Simulation summary

We ran B2GP-PLYP-D3(BJ)//ωB97X-D3(BJ) on the gas-phase dissociative electron attachment e⁻ + NEt → CH3CHN⁻ + H (parent molecule: ethylnitrene) (remark: not checked against measurements) and found that its thermodynamic threshold energy at 0 K is 0.65 eV.
We ran ωB97M-V//ωB97X-D3(BJ) on the gas-phase ion-pair formation e⁻ + InHI2 → InHI⁺ + I⁻ + e⁻ (remark: not checked against measurements) and found that its thermodynamic threshold energy at 0 K is 6.87 eV.
When the gas-phase dissociative ionization e⁻ + HfCl3(NHtBu) → HfCl2(NHtBu)⁺ (rearranged) + Cl + 2 e⁻ is calculated with B2GP-PLYP-D3(BJ)//ωB97X-D3(BJ) (remark: not checked against measurements), the thermodynamic threshold energy at 0 K is 11.72 eV.
When the gas-phase dissociative electron attachment e⁻ + TaCl5(C2H4) → TaCl5⁻ + C2H4 is calculated with B2GP-PLYP-D3(BJ)//ωB97X-D3(BJ) (remark: not checked against measurements), the thermodynamic threshold energy at 0 K is -2.11 eV.
When gas-phase dissociative attachment (e + TaF₄(NH₂) → NH₂⁻ + TaF₄) is calculated with r²SCAN-D4//ωB97X-D3(BJ) (remark: not checked against measurements), the thermodynamic threshold energy at 0 K is 3.60 eV.
We ran ωB97M-V//ωB97X-D3(BJ) on the gas-phase dissociative electron attachment e⁻ + TaOCl3 → TaOCl2 + Cl⁻ (remark: not checked against measurements) and found that its thermodynamic threshold energy at 0 K is 1.25 eV.
When dissociative electron ionisation of an isolated HCOCl molecule giving neutral HCO, Cl⁺ and 2 outgoing electrons is calculated with ωB97M-V//ωB97X-D3(BJ) (remark: not checked against measurements), the thermodynamic threshold energy at 0 K is 16.53 eV.
We ran ωB97M-V//ωB97X-D3(BJ) on the gas-phase dissociative electron attachment e⁻ + Zr(CH2tBu)Cl3 → Zr(CH2tBu)Cl2 + Cl⁻ (remark: not checked against measurements) and found that its thermodynamic threshold energy at 0 K is 1.52 eV.
When the gas-phase dissociative ionization e⁻ + GaH2Me → GaHMe + H⁺ + 2 e⁻ is calculated with ωB97M-V//ωB97X-D3(BJ) (remark: not checked against measurements), the thermodynamic threshold energy at 0 K is 16.86 eV.
We ran PBE0-D3(BJ)//ωB97X-D3(BJ) on the gas-phase dissociative electron attachment e⁻ + GaMe2(SMe) → GaMe2 + SMe⁻ (remark: not checked against measurements) and found that its thermodynamic threshold energy at 0 K is 1.82 eV.
We ran B2GP-PLYP-D3(BJ)//ωB97X-D3(BJ) on the gas-phase dissociative electron attachment e⁻ + AsCl2(NHMe) → AsCl(NHMe) + Cl⁻ (remark: not checked against measurements) and found that its thermodynamic threshold energy at 0 K is -0.22 eV.
We ran ωB97M-V//ωB97X-D3(BJ) on the gas-phase dissociative ionization e⁻ + ZnMe2(NHMe2) → ZnMe2 + HNMe2⁺ + 2 e⁻ (remark: not checked against measurements) and found that its thermodynamic threshold energy at 0 K is 8.57 eV.